Relaxed structures from a DFT study of these cases:
- an O vacancy with added N near the interface of amorphous HfO2 on amorphous In2O3
- an O vacancy near the interface of amorphous HfO2 on amorphous In2O3

They can include metastable forms and reference structures, such as a clean host or a free molecule. Learned potentials proposed many of the starting structures, and made any amorphous part.

A periodic cell (Hf40In52NO157, charge +5), relaxed in HSE06:
250
Lattice="11 0 0 0 11 0 0 0 26.2338" pbc="T T T"
O 7.731 3.728 0.032
O 10.91 9.619 0.077
Hf 7.648 8.239 0.176
O 5.871 9.524 0.188
Hf 5.577 5.474 0.335
O 9.515 7.256 0.382
In 9.55 0.149 0.451
In 1.862 5.682 0.463
O 1.398 0.97 0.566
O 10.748 4.684 0.579
O 3.926 6.51 0.617
O 7.6 0.996 0.66
O 2.542 3.741 1.044
O 2.785 9.603 1.246
In 5.731 0.365 1.409
In 0.672 2.876 1.544
In 4.47 8.355 1.509
O 8.604 9.498 1.586
O 3.856 1.365 1.681
O 6.574 7.258 1.701
O 9.914 1.74 1.753
In 10.741 8.493 1.897
In 8.005 2.839 2.021
O 5.572 4.593 2.117
O 1.099 6.787 2.241
In 10.07 5.644 2.409
In 2.249 0.191 2.513
O 6.235 1.95 2.744
In 4.251 3.086 2.782
O 5.555 9.847 2.956
O 8.265 4.739 3.1
O 0.269 4.208 3.186
O 0.332 10.085 3.161
In 7.506 9.047 3.268
O 1.273 1.816 3.421
In 6.449 5.974 3.413
O 4.253 7.35 3.426
O 9.598 7.485 3.414
In 10.287 1.001 3.743
In 2.377 6.359 3.855
O 8.574 2.111 3.995
O 3.283 4.426 4.11
O 2.857 10.537 4.504
In 6.587 1.021 4.61
O 7.05 7.575 4.617
O 8.177 10.508 4.598
O 4.487 2.042 4.664
In 1.381 3.525 4.776
In 4.353 8.983 4.773
In 8.459 3.755 5.239
In 1.052 9.618 5.163
O 6.383 5.043 5.312
O 2.364 7.986 5.302
In 9.049 7.382 5.447
O 10.886 0.369 5.633
O 1.282 5.569 5.648
In 4.916 3.68 5.831
O 5.341 10.635 5.827
O 10.516 3.131 5.971
In 3.512 0.841 6.128
O 6.947 2.463 6.085
O 9.082 5.497 6.19
O 10.462 8.727 6.353
In 9.179 10.427 6.441
O 2.171 2.535 6.494
O 4.736 8.054 6.733
In 6.089 6.482 6.793
In 2.638 6.666 6.976
In 10.829 4.852 7.135
O 4.192 5.22 7.123
O 7.726 8.044 7.1
In 0.44 1.673 7.364
O 4.61 2.348 7.512
O 2.11 10.781 7.47
In 6.018 9.565 7.568
O 7.681 10.945 7.722
In 6.573 1.734 8.057
O 10.368 0.086 8.228
In 3.083 3.557 8.333
O 1.616 5.02 8.28
In 0.605 9.4 8.515
O 7.342 3.635 8.555
O 1.698 7.674 8.555
O 10.483 3.129 8.74
O 4.98 0.008 8.769
O 9.937 5.951 8.898
O 6.405 6.327 8.867
In 8.385 7.454 8.966
O 1.889 2.036 9.305
In 2.997 0.281 9.418
O 6.668 9.066 9.575
In 8.993 4.216 9.691
O 9.749 8.911 9.717
In 8.938 10.854 9.728
In 0.893 6.182 9.816
In 6.01 4.479 9.854
O 7.346 1.127 10.096
O 4.101 3.921 10.109
O 1.542 10.038 10.322
In 0.48 2.763 10.624
In 5.835 7.499 10.636
In 5.865 10.678 10.73
O 8.003 6.935 10.998
O 10.026 1.207 11.17
O 3.947 0.304 11.292
O 7.575 3.871 11.288
O 1.667 4.943 11.406
O 3.755 7.339 11.426
O 10.197 4.173 11.46
O 0.451 7.334 11.494
O 5.702 5.679 11.622
In 2.123 8.623 11.636
In 3.665 5.107 11.834
In 9.465 8.141 11.873
In 8.036 1.999 11.965
O 8.499 10.068 12.089
O 5.79 8.927 12.263
O 1.991 2.38 12.356
O 6.375 0.824 12.578
In 7.594 5.468 12.714
In 4.412 1.601 12.773
In 0.109 5.557 12.804
In 10.246 10.985 12.875
O 4.508 3.582 13.097
O 9.306 6.523 13.325
N 1.982 2.8 13.494
O 2.99 8.954 13.473
O 10.662 9.037 13.454
Hf 4.644 7.782 13.575
In 6.978 10.051 13.666
O 9.087 1.726 13.803
O 0.941 3.484 13.823
O 3.668 5.951 14.007
O 0.734 0.657 14.137
O 6.254 6.375 14.142
O 7.089 3.817 14.166
O 3.935 0.773 14.564
O 0.636 6.395 14.697
Hf 5.151 4.48 14.807
In 2.318 10.408 14.763
O 5.709 8.748 14.953
O 8.331 8.962 15.014
Hf 10.712 2.187 15.074
Hf 10.371 8.08 15.241
O 7.024 0.511 15.271
Hf 7.717 2.478 15.481
O 9.59 3.739 15.64
Hf 2.316 5.817 15.682
O 1.123 8.997 15.763
O 3.358 4.062 15.877
Hf 7.004 7.337 15.923
O 5.703 2.787 16.127
O 8.976 6.632 16.192
O 9.511 1.017 16.348
Hf 4.83 0.736 16.406
O 5.88 5.6 16.501
O 3.278 7.232 16.52
O 3.527 10.132 16.541
O 0.987 2.078 16.601
Hf 8.133 10.306 16.674
O 9.907 9.291 17.018
Hf 9.204 4.922 17.315
O 7.861 3.35 17.369
O 1.51 5.061 17.366
Hf 2.346 8.722 17.433
O 7.093 8.669 17.394
O 6.322 0.104 17.598
Hf 2.484 3.243 17.697
O 3.574 1.419 17.782
Hf 0.012 0.812 17.874
Hf 6.163 4.267 17.97
O 0.684 7.534 18.105
O 1.212 10.32 18.334
O 7.618 5.682 18.388
O 4.274 3.804 18.484
O 10.454 4.611 18.808
O 8.519 10.424 18.797
Hf 10.217 8.761 19.036
O 1.359 1.792 19.086
O 9.873 1.794 19.137
Hf 6.493 9.825 19.158
O 3.213 9.154 19.271
Hf 1.139 5.939 19.353
Hf 2.893 0.263 19.497
O 5.8 8.02 19.538
O 2.029 4.01 19.642
O 3.075 6.349 19.646
O 8.938 7.502 19.842
O 4.937 10.895 19.922
O 6.046 4.582 20.087
Hf 0.105 3.135 20.224
Hf 7.111 6.547 20.233
O 10.458 10.173 20.445
Hf 4.025 3.858 20.517
Hf 8.836 0.704 20.551
O 0.39 7.675 20.613
Hf 3.969 7.752 20.581
O 7.155 1.941 20.68
O 3.63 1.866 20.78
O 7.18 10.36 21.06
O 0.218 5.091 21.202
O 8.384 5.293 21.324
O 1.937 10.861 21.271
O 9.509 2.608 21.443
O 5.428 6.708 21.55
Hf 5.563 0.942 21.57
Hf 7.385 3.648 21.879
Hf 9.833 6.703 21.897
Hf 0.835 9.268 21.886
O 1.036 2.643 22.019
O 3.132 4.814 22.029
O 7.784 7.686 22.062
O 2.716 8.186 22.099
O 5.301 2.995 22.186
O 9.199 0.267 22.474
O 4.218 0.033 22.717
O 9.981 8.65 22.72
Hf 2.429 1.198 22.856
Hf 8.007 9.648 22.935
Hf 1.269 4.568 23.041
O 0.631 6.611 23.217
Hf 10.185 1.903 23.331
O 6.398 4.881 23.275
Hf 6.385 6.898 23.393
O 6.708 0.465 23.528
O 8.17 3.01 23.598
O 0.734 0.672 23.727
Hf 4.375 4.454 23.662
O 6.163 8.938 23.666
O 2.91 2.922 23.889
O 1.133 9.121 23.942
O 9.241 6.368 23.959
O 4.485 6.51 23.996
O 10.77 3.746 24.102
Hf 2.595 7.422 24.058
Hf 4.982 10.415 24.53
O 2.426 5.326 24.561
O 3.088 0.473 24.813
Hf 10.474 7.937 24.755
O 8.627 9.152 24.864
O 9.242 1.274 25.012
O 3.519 8.992 24.968
Hf 7.283 1.904 25.078
In 9.287 4.724 25.253
O 6.844 6.631 25.433
O 5.368 1.196 25.608
O 4.873 3.924 25.557
O 1.264 7.432 25.709
Hf 1.845 10.147 25.696
In 3.347 2.24 25.965

A periodic cell (Hf40In52NO157, charge +5), relaxed in HSE06:
250
Lattice="11 0 0 0 11 0 0 0 26.2338" pbc="T T T"
O 7.737 3.701 0.011
O 10.909 9.613 0.079
Hf 7.638 8.239 0.179
O 5.861 9.525 0.195
Hf 5.533 5.475 0.316
In 9.539 0.138 0.432
O 9.505 7.25 0.391
In 1.841 5.663 0.461
O 1.403 0.97 0.561
O 7.594 0.987 0.648
O 10.741 4.67 0.569
O 3.894 6.514 0.626
O 2.528 3.732 1.043
O 2.777 9.601 1.256
In 5.727 0.368 1.406
In 0.66 2.866 1.544
In 4.465 8.358 1.511
O 8.598 9.496 1.586
O 3.854 1.367 1.685
O 9.908 1.72 1.748
O 6.56 7.283 1.715
In 10.73 8.488 1.894
In 8.008 2.831 2.009
O 5.557 4.601 2.101
O 1.081 6.771 2.247
In 10.06 5.64 2.397
In 2.25 0.194 2.514
O 6.237 1.954 2.743
In 4.246 3.092 2.78
O 5.553 9.859 2.967
O 8.256 4.735 3.085
O 0.217 4.177 3.194
O 0.331 10.08 3.158
In 7.498 9.043 3.269
O 1.272 1.814 3.424
In 6.454 5.97 3.398
O 4.247 7.359 3.428
O 9.584 7.482 3.409
In 10.286 0.994 3.739
In 2.378 6.366 3.849
O 8.577 2.113 3.998
O 3.262 4.429 4.096
O 2.854 10.543 4.513
In 6.597 1.028 4.608
O 7.045 7.569 4.624
O 8.184 10.506 4.598
O 4.487 2.057 4.668
In 1.37 3.532 4.774
In 4.356 8.994 4.771
In 1.048 9.61 5.146
In 8.465 3.759 5.236
O 6.39 5.04 5.299
O 2.369 7.99 5.306
In 9.058 7.383 5.441
O 10.907 0.378 5.634
O 1.271 5.576 5.644
In 4.936 3.679 5.845
O 5.347 10.653 5.822
O 10.516 3.136 5.999
In 3.514 0.854 6.129
O 6.95 2.469 6.093
O 9.084 5.499 6.192
O 10.465 8.733 6.341
In 9.202 10.44 6.437
O 2.172 2.552 6.506
O 4.756 8.074 6.73
In 6.106 6.501 6.758
In 2.638 6.665 6.97
In 10.83 4.867 7.147
O 4.2 5.229 7.116
O 7.748 8.027 7.099
In 0.449 1.692 7.378
O 4.618 2.363 7.534
In 6.051 9.588 7.543
O 2.147 10.821 7.508
O 7.714 10.965 7.72
In 6.595 1.746 8.076
O 10.398 0.1 8.233
In 3.086 3.57 8.335
O 1.633 5.042 8.274
O 1.697 7.69 8.543
In 0.653 9.44 8.534
O 7.357 3.654 8.568
O 5.04 0.028 8.777
O 10.498 3.158 8.78
O 6.386 6.309 8.849
O 9.962 5.958 8.922
In 8.422 7.491 8.973
In 3.058 0.313 9.437
O 1.925 2.061 9.372
O 6.725 9.054 9.516
In 8.991 4.244 9.728
O 9.796 8.932 9.749
In 8.987 10.885 9.747
In 0.924 6.209 9.821
In 5.999 4.503 9.851
O 7.393 1.157 10.116
O 4.117 3.925 10.124
O 1.607 10.052 10.334
In 5.79 7.494 10.506
In 0.506 2.858 10.646
In 5.954 10.663 10.723
O 8.019 6.901 10.962
O 10.021 1.185 11.204
O 3.695 7.23 11.235
O 4.028 0.28 11.296
O 7.478 3.907 11.274
O 1.584 4.797 11.323
O 0.487 7.304 11.549
O 10.077 4.084 11.593
In 2.173 8.601 11.604
O 5.638 5.82 11.794
In 3.584 4.976 11.866
In 9.485 8.124 11.894
In 8.064 2.087 12.015
O 5.809 8.897 12.141
O 8.464 9.996 12.119
O 6.466 0.805 12.59
In 7.639 5.441 12.711
In 4.487 1.498 12.838
O 1.167 2.177 12.77
In 0.127 5.557 12.889
In 10.103 0.025 12.952
N 1.912 1.252 13.091
O 4.417 3.467 13.14
O 9.312 6.521 13.309
Hf 4.831 7.481 13.337
O 3.141 8.66 13.398
O 10.7 9.182 13.505
In 6.931 9.995 13.688
O 9.314 1.801 13.822
O 1.365 0.455 13.883
O 3.701 5.835 13.958
O 7.13 3.648 14.127
O 6.357 6.235 14.202
O 1.001 4.239 14.274
O 4.154 0.575 14.629
O 0.66 6.761 14.737
Hf 5.188 4.388 14.83
O 5.714 8.598 14.802
Hf 10.93 2.755 14.855
In 2.893 9.936 14.901
O 8.355 9.011 15.064
O 7.024 0.491 15.28
Hf 10.461 8.255 15.335
Hf 7.827 2.418 15.578
Hf 2.219 5.722 15.556
O 9.558 3.83 15.681
O 3.418 4.016 15.897
Hf 7.014 7.339 15.945
O 1.198 9.288 15.867
O 5.769 2.774 16.194
O 9.005 6.731 16.254
O 9.383 1.056 16.384
O 0.996 2.081 16.377
O 3.092 7.237 16.413
Hf 4.932 0.757 16.511
O 5.856 5.587 16.505
Hf 8.145 10.351 16.708
O 3.795 10.005 16.794
O 9.987 9.48 17.082
O 1.461 5.033 17.309
O 7.89 3.403 17.419
Hf 9.185 5.008 17.363
O 6.992 8.721 17.362
Hf 2.334 8.658 17.548
O 6.451 0.243 17.691
Hf 0.031 0.789 17.665
Hf 2.495 3.251 17.658
O 3.562 1.427 17.757
Hf 6.154 4.274 17.979
O 0.617 7.538 18.095
O 7.571 5.745 18.384
O 1.227 10.343 18.365
O 4.269 3.794 18.497
O 10.432 4.592 18.82
O 1.352 1.836 18.924
O 8.479 10.29 18.88
O 9.932 1.653 19.084
Hf 10.188 8.783 19.091
Hf 6.445 9.814 19.162
Hf 1.107 5.922 19.343
O 3.164 9.143 19.374
Hf 2.853 0.263 19.474
O 2.023 4.018 19.629
O 3.03 6.402 19.562
O 5.77 8.002 19.561
O 8.955 7.454 19.868
O 4.905 10.919 19.882
O 6.043 4.575 20.098
Hf 0.109 3.082 20.163
Hf 7.092 6.544 20.261
Hf 8.826 0.671 20.521
Hf 4.009 3.824 20.517
O 10.437 10.136 20.52
O 0.397 7.67 20.621
Hf 3.946 7.715 20.611
O 7.141 1.916 20.667
O 3.582 1.854 20.786
O 7.114 10.342 21.077
O 0.211 5.081 21.185
O 8.368 5.278 21.337
O 1.91 10.862 21.259
O 9.507 2.578 21.377
Hf 5.548 0.915 21.554
O 5.417 6.684 21.581
Hf 7.365 3.627 21.857
Hf 9.829 6.688 21.893
Hf 0.831 9.259 21.905
O 1.026 2.631 21.98
O 3.133 4.831 22.009
O 7.769 7.68 22.063
O 2.71 8.155 22.133
O 5.283 2.973 22.172
O 9.153 0.266 22.461
O 4.205 0.006 22.705
O 9.972 8.633 22.736
Hf 2.417 1.186 22.834
Hf 7.987 9.639 22.938
Hf 1.257 4.554 23.013
O 0.606 6.588 23.227
Hf 10.167 1.889 23.289
O 6.388 4.848 23.286
Hf 6.4 6.868 23.413
O 6.691 0.439 23.536
O 8.162 2.972 23.56
O 0.713 0.651 23.685
Hf 4.361 4.441 23.655
O 6.158 8.909 23.694
O 2.892 2.915 23.865
O 9.203 6.362 23.962
O 4.497 6.485 24.043
O 1.129 9.102 23.959
O 10.752 3.734 24.068
Hf 2.592 7.403 24.081
O 2.414 5.309 24.548
Hf 4.974 10.405 24.527
O 3.072 0.463 24.799
Hf 10.461 7.923 24.756
O 8.622 9.154 24.872
O 9.242 1.269 24.995
O 3.514 8.979 24.986
Hf 7.28 1.889 25.063
In 9.284 4.707 25.238
O 6.842 6.615 25.457
O 5.355 1.189 25.603
O 4.845 3.91 25.556
O 1.249 7.411 25.717
Hf 1.843 10.136 25.701
In 3.331 2.228 25.958
